DFT results

rev-vdW-DF2 predicts that AlH(CH$_3$)I* → AlH(CH$_3$)* + I* on the Al-terminated θ-CuAl$_2$(001) surface (remark: an earlier saddle may be higher) has a Al-I distance in the transition state (breaking bond) of 3.80 Å, a magnitude of the transition state's imaginary frequency (rigid slab) of 17 cm-1, a net Bader charge on the adsorbate in the transition state of -0.56 e and a zero-point correction to the forward barrier of -0.01 eV. PBEsol ΔSCF on r2SCAN+rVV10 geometries gives a C atom (in C6H13S; bonded to 3 H and C) of reacted HexSH (split into C6H13S (on Zr) and H (on O)) on hydroxylated monoclinic ZrO$_2$(-111) surface (4.5 bridging OH/nm²) (coverage 0.75 per nm²) (remark: its lab check passed, but had no case like this; other products may be lower) a core-level C 1s binding energy (from the vacuum level of the adsorbate-free surface, calibrated to one measured line) of 289.24 eV. PBEsol + Boltzmann transport with a constant mean free path predicts that filled skutterudite Co$_4$SnSb$_{12}$ (r2SCAN structure) (remark: not checked against measurements) has a transverse orbital magnetoresistance Δρ/ρ (averaged over three axes, with field times mean free path at 100 T nm) of 4.3 %, a transverse orbital magnetoresistance Δρ/ρ (averaged over three axes, with field times mean free path at 1000 T nm) of 72 %, a longitudinal orbital magnetoresistance Δρ/ρ (averaged over three axes, with field times mean free path at 100 T nm) of 2.0 % and a longitudinal orbital magnetoresistance Δρ/ρ (averaged over three axes, with field times mean free path at 1000 T nm) of 20 %. RPBE ΔSCF on r2SCAN+rVV10 geometries predicts that a C atom (bonded to H and 2 C, and to Ru of the surface; one of 2 alike) of intact adsorbed Pt(MeCp)Me3 on clean RuAl(110) (coverage 1.00 per nm²) (remark: not checked against measurements; partly dissociated, with a bond stretched by over 18%; at best metastable, as a reacted form is lower) has a core-level C 1s binding-energy shift (relative to C bonded to H, 2 C and Pt in gaseous Pt(MeCp)Me3, 1.41, 1.43 and 2.33 Å from its heavy neighbours, after adding the adsorbate-free surface's work function) of -1.79 eV. r2SCAN on HSE06 geometries predicts that a Co$_{i}$ center in GaN (charge +1, spin 1, about C3v symmetry, nucleus: Ga with 4 N at 1.94 to 1.97 Å, 3.98 Å from the atom with the most spin, mean of 3 alike) (remark: the isotropic part lacks core polarization; in a test radical the isotropic part was over 25% off the all-electron value) has an isotropic ⁶⁹Ga hyperfine coupling a of 15.7 MHz and an axial ⁶⁹Ga hyperfine coupling b (A∥ = a + 2b) of 1.34 MHz. PBEsol + Boltzmann transport gives CaCu5-type LaCu$_5$ (P6/mmm) (remark: the same calculation in r2SCAN missed its lab check; the phonons aren't converged) a phonon-limited resistivity at 673 K (along a) of 70.0 μΩ cm, a phonon-limited resistivity at 673 K (along c) of 32.5 μΩ cm and a phonon-limited resistivity at 673 K (averaged over directions) of 50.6 μΩ cm. r2SCAN-D4/SMD//B3LYP-D4 predicts that the aqueous cleavage of the Si-O bond of Si(C3H7)(OH)2-OSiH3 (a cluster model of a low-k film or a silane's monolayer) by water (3 further explicit waters, in pure water, associative path) (remark: this method missed its lab check; in ωB97M-V/SMD it lies below a neighboring minimum, so is no barrier from that side) has a Gibbs energy of the first transition state relative to the separated reactants (Si-O forms and 2 H transfers, 25 °C) of 86.9 kJ/mol. DFT (r2SCAN) predicts that a Ga atom (bonded to 4 O; 2.95 Å from the defect) at an O vacancy holding one H (charge +1; as H on metal; the missing O was bonded to 2 Ga and 1 Zn; nearest metals Ga at 1.7 Å, Zn at 1.9 Å, Ga at 2.1 Å, Ga at 2.9 Å and In at 3.5 Å) in amorphous InGaZnO_x (In/Ga/Zn molar ratio 1/3/2) (remark: such values missed their lab check; a learned potential made the glass) has a quadrupole coupling C_Q of ⁷¹Ga of 10.8 MHz and a field-gradient asymmetry η of 0.57. PBE0-D3(BJ)//ωB97X-D3(BJ) predicts that gaseous SiMeF3 (name: trifluoro(methyl)silane) (remark: not checked against measurements; the ion is at best metastable) has an anion vertical detachment energy of 1.66 eV. PBEsol on rescaled r2SCAN geometries predicts that a suspended (100)-oriented film, 0.72 nm in thickness, of NiAl (Pm-3m) (5 atomic layers, both faces Al-terminated) (remark: a slightly lower magnetic state may exist) has a density of states at the Fermi level of 0.630 states/(eV atom). HSE06 on r2SCAN geometries predicts that a Ga atom (with a share of the trapped electrons; neighbours O at 1.81, 1.87 and 1.88 Å; nearest metal Ga at 2.71 Å; 1.64 Å from the defect) at an O vacancy (charge 0; the missing O was bonded to 2 Ga and 1 Zn; nearest metals Ga at 1.4 Å, Ga at 1.6 Å, Zn at 1.7 Å, Ga at 3.1 Å and Ga at 3.5 Å) in amorphous In-Ga-Zn oxide (In:Ga:Zn = 1:1:4) (remark: such values missed their lab check; a learned potential made the glass; the sign means little, as η is near 1) has a quadrupole coupling C_Q of ⁷¹Ga of -9.9 MHz and a field-gradient asymmetry η of 0.93. RPBE//rev-vdW-DF2 gives CH3C(CH2)NH2 adsorbed on Si-terminated NiSi2(111) (remark: the same calculation in rev-vdW-DF2 missed its lab check) an adsorption energy (negative if bound) of -0.35 eV and a formation energy (against CH4(g), NH3(g) and H2(g)) of 3.29 eV. PBE0-D3(BJ)//ωB97X-D3(BJ) gives the product complex of the gas-phase abstraction NbCl5 + SiH3 → NbCl4 + SiH3Cl (doublet) (remark: not checked against measurements) an enthalpy at 298 K relative to the separated reactants of -183.5 kJ/mol. HSE06 on r2SCAN geometries gives a Zn atom (neighbours O at 1.94, 2.02, 2.03, 2.15 and 2.31 Å; nearest metal In at 2.94 Å; 2.32 Å from the defect) at interstitial H (charge +1; as a hydroxyl; nearest metals Zn at 2.3 Å, In at 2.4 Å, Ga at 2.5 Å, Zn at 2.7 Å and In at 3.0 Å) in amorphous InGaZnO_x (In/Ga/Zn molar ratio 4/2/3) (remark: such values missed their lab check; a learned potential made the glass; includes a lasting rearrangement of the glass; the sign means little, as η is near 1) a quadrupole coupling C_Q of ⁶⁷Zn of 18.8 MHz and a field-gradient asymmetry η of 0.96. DFT (r2SCAN) gives titanium-doped ZrO$_2$, antipolar orthorhombic phase (Pbca), dopant concentration 6.25% of cation sites (stress-free, one quasi-random Zr30Ti2O64 cell) (remark: not checked against measurements) a calculated band gap (counting any defect levels) of 3.38 eV. transition-state theory on HSE06-D3(BJ)//r2SCAN+rVV10 predicts that the reaction Si-H* + SiHCl3 → Si-SiCl3* + H2 on Si(110) surface with each topmost Si atom capped by one hydrogen atom (1.25 nm² cell, gas at 10 Pa) (remark: r2SCAN+rVV10 missed its lab check on sticking probabilities; with estimated vibrations) has a log10 of the net rate per site in s⁻¹, ignoring competing reactions (150 °C) of -25.3, a log10 of the net rate per site in s⁻¹, ignoring competing reactions (250 °C) of -20.5, a log10 of the net rate per site in s⁻¹, ignoring competing reactions (350 °C) of -17.2 and a log10 of the net rate per site in s⁻¹, ignoring competing reactions (450 °C) of -14.7. B2GP-PLYP-D3(BJ)//ωB97X-D3(BJ) gives the gas-phase ion-pair formation e⁻ + SiMe3(OCH2CF3) → SiMe3⁺ + OCH2CF3⁻ + e⁻ (remark: not checked against measurements) a thermochemical threshold energy at 0 K of 8.82 eV. DFT (r2SCAN) predicts that P substituting for Ru at the metastable form of the coincidence interface of RuAl(110) with O-terminated α-quartz SiO2(0001) (substituting on the most compressed Ru site, one solute atom per 1.26 nm², matched at 10:6 surface cells, rotated by 0°, SiO2 strained by 1.1% and -1%) (remark: not checked against measurements; an idealized interface, with no sites tried inside the SiO2; the partner has distorted; the clean interface may be only metastable; the host has moments that may be an artifact; the interface was relaxed in a higher electronic state; the solute relaxes over 1 Å off that site) has a segregation energy from a substitutional site in bulk RuAl (negative if bound) of -1.35 eV. DFT (r2SCAN) gives a free-standing 1.86 nm thick (111) film of Cu (Fm-3m) (9 atomic layers, with 9 O atoms/nm² adsorbed in an ordered layer on the top face) (remark: magnetic here, unlike the bulk, perhaps spuriously) a height of O above the film's highest atom of 1.01 Å and a shortest distance from adsorbed O to Cu of 1.85 Å. ωB97M-V/SMD//B3LYP-D4 with no outer waters gives [WOF$_5$(OH)]2- in aqueous media (pentagonal bipyramidal, singlet) an intrinsic atomic orbital charge on W of 2.30 e, a mean intrinsic atomic orbital charge per F ligand of -0.62 e, an intrinsic atomic orbital charge on the hydroxide ligand of -0.50 e, an intrinsic atomic orbital charge on the oxo ligand of -0.70 e and an intrinsic atomic orbital charge on the most positive H of 0.383 e. HSE06 ΔSCF on r2SCAN geometries predicts that interstitial H in h-BN (P63/mmc) (at the measured lattice, charge +1, atom: B with 3 N at 1.42 to 1.53 Å, 2.0 Å from the defect) (remark: such values missed their lab check, which had only other elements) has a core-level B 1s binding-energy shift (relative to the perfect crystal) of 1.75 eV. rev-vdW-DF2 on r2SCAN+rVV10 geometries predicts that one NO molecule in fluorosilicate glass (SiOF) with 7% F (modelled as Si36F8O68) (at one cell's lowest site, centred 3 Å from the nearest atom of the undisturbed glass, closest contact N to O 3.03 Å) (remark: not checked against measurements; the glass is a bond-switching model; the search can miss sites where the gas takes an electron or reacts) has a solution energy (from the free gas, negative if bound) of -0.29 eV. DD-PBE0 on HSE06 geometries predicts that Mg on Si's site next to a vacancy of N in beta-Si3N4 (P63/m) (charge 0, spin 1/2, on the N site with 3 Si at a mean 1.73 Å, about Cs symmetry, nucleus: Mg with 3 N at 1.93 to 1.94 Å, part of the defect, 3.2 Å from the atom with the most spin) (remark: this charge is never the stable one; the isotropic part lacks core polarization) has an isotropic ²⁵Mg hyperfine coupling a of -9.16 MHz and an axial ²⁵Mg hyperfine coupling b (A∥ = a + 2b) of -1.57 MHz. r2SCAN+rVV10 predicts that Y-doped wurtzite AlN with Y on 16.7% of cation sites (stress-free, one quasi-random Al40Y8N48 cell, uniform polarization reversal through the layered hexagonal structure) has a spontaneous polarization (half the charge switched along c) of 120.0 μC/cm², a mean travel of the anions relative to the cations of 1.147 Å and an effective charge of an anion over its travel of -2.98 e. RPBE//rev-vdW-DF2 predicts that Al(C2H5)2Cp adsorbed on Al/Ir-terminated IrAl(110) (remark: the same calculation in rev-vdW-DF2 missed its lab check on binding energies) has a harmonic free energy of adsorption at 10 Pa (200 °C) of 0.53 eV, a harmonic free energy of adsorption at 10 Pa (300 °C) of 0.88 eV and a harmonic free energy of adsorption at 10 Pa (400 °C) of 1.23 eV. harmonic transition-state theory on RPBE//rev-vdW-DF2 predicts that the bond scission of adsorbed AlHF that gives AlF* and H* on iridium (111) (remark: a bond is so stretched that an adsorbate may be little more than its pieces; no saddle was found on the path) has a log10 of the forward rate constant in s⁻¹ (200 °C) of 11.7, a log10 of the forward rate constant in s⁻¹ (300 °C) of 12.1 and a log10 of the forward rate constant in s⁻¹ (400 °C) of 12.4. ωB97X-D3(BJ) gives gaseous WH2Cl (name: chlorodihydridotungsten) a Hirshfeld charge on the W atom of 0.39 e, a Hirshfeld charge on each H atom of -0.11 e, a Hirshfeld charge on the Cl atom of -0.16 e, a Hirshfeld spin population on the W atom of 2.83, a Hirshfeld spin population on each H atom of 0.03 and a Hirshfeld spin population on the Cl atom of 0.11. transition-state theory on HSE06-D3(BJ)//r2SCAN+rVV10 gives the reaction O-H* + RuCp2 → O-Ru(C5H5)* + CpH (RuCp2 = bis(cyclopentadienyl)ruthenium) on amorphous Al$_2$O$_3$ with 7.2×10¹⁴ OH/cm² (1.11 nm² cell, gas at 10 Pa) (remark: not checked against measurements; one patch of a glass that a learned potential made; the slab has a lower form) a Arrhenius activation energy of desorption of the gaseous product (250 °C) of 0.61 eV and a log10 of the rate constant of desorption of the gaseous product in s⁻¹ (250 °C) of 12.7. r2SCAN+rVV10 gives HNMe2 adsorbed on α-cristobalite SiO2(101) with 2.4 OSiMe3 and 2.4 OH per nm² (coverage 0.61 per nm², intact) (remark: not checked against measurements; distant slab atoms move, so it may depend on the cell's size; one of several forms of this termination) an adsorption energy (negative if bound) of -0.69 eV. LAK on r2SCAN geometries gives an O atom (of a hydroxyl; neighbours Ga at 1.99 Å (which has 5 O), In at 2.23 Å (6 O); H at 0.992 Å; 0.99 Å from the defect) at interstitial H (charge -1; as a hydroxyl; nearest metals Ga at 2.5 Å, In at 2.6 Å, In at 2.7 Å, Ga at 2.8 Å and In at 3.1 Å) in amorphous InGaZnO_x (In/Ga/Zn molar ratio 4/1/1) (remark: such values missed their lab check; a learned potential made the glass; metals trap two of the electrons, and in HSE06 such forms are almost never as stable as charge +1; includes a lasting rearrangement of the glass) a quadrupole coupling C_Q of ¹⁷O of -5.21 MHz and a field-gradient asymmetry η of 0.53. optB88-vdW//rev-vdW-DF2 gives Ti(CH3)2Cp2 adsorbed on Si-terminated TiSi(210) (axes b < c < a) (remark: the same calculation in rev-vdW-DF2 missed its lab check) an adsorption energy (negative if bound) of -1.18 eV and a formation energy (against Ti(s), CH4(g) and H2(g)) of 10.10 eV. r2SCAN+rVV10 predicts that the etch step NF3(g) → F (on 2 Mo) + NF2 (near the surface, with no covalent bond to it) (NF3 breaking its N-F bond) on monolayer MoS2, with one top S in 16 missing (1.40 nm² cell) (remark: charges from the smooth valence density) has a Bader charge of the reacting Mo atom at the transition state of 1.19 e, a Bader charge of the reacting N atom at the transition state of 0.80 e and a Bader charge of the reacting F atom at the transition state of -0.45 e.